## nickel rhodium sulfide Ni2RhS4 (space group Imma, no. 74), (001) facet, outermost layer Ni2S4, subsurface Ni
r²SCAN results
work function: 5.69 eV

## HfTi6Sn4 intermetallic (space group R-3m, no. 166), (0001) facet, outermost layer Sn, subsurface 3 Ti
r²SCAN results
work function: 4.59 eV